MgZnSc2Al2O8 (space group Imm2) / SevenNet-l3i5 (machine-learned potential) / transverse speed of sound in a polycrystal: 4.464 km/s / elastic Debye temperature: 666.9 K
AlIn2GaN4 (space group P-42m, #111) / PET-OMat-S (machine-learned potential) / transverse speed of sound in a polycrystal: 3.706 km/s / elastic Debye temperature: 515.8 K
Al5In3O12 (space group P1) / SevenNet-0 (machine-learned potential) / transverse speed of sound in a polycrystal: 3.921 km/s / elastic Debye temperature: 607.5 K
Sr2Bi2O4BrCl (space group Amm2, #38) / LDA / transverse speed of sound in a polycrystal: 1.887 km/s / elastic Debye temperature: 232.8 K
Li4ZnCdCl8 (space group F-43m, #216) / SevenNet-l3i5 (machine-learned potential) / transverse speed of sound in a polycrystal: 2.041 km/s / elastic Debye temperature: 244.8 K
GaAlAsP (space group I212121, #24) / GFN1-xTB (tight binding) / transverse speed of sound in a polycrystal: 2.993 km/s / elastic Debye temperature: 353.2 K
SnGeBiSb3Te8 (space group Pm, #6) / MACE-MPA-0 (machine-learned potential) / transverse speed of sound in a polycrystal: 1.225 km/s / elastic Debye temperature: 130.0 K
Ti3TaNb2C6 (space group P2/m) / PET-OMAD-S (machine-learned potential) / transverse speed of sound in a polycrystal: 4.522 km/s / elastic Debye temperature: 683.1 K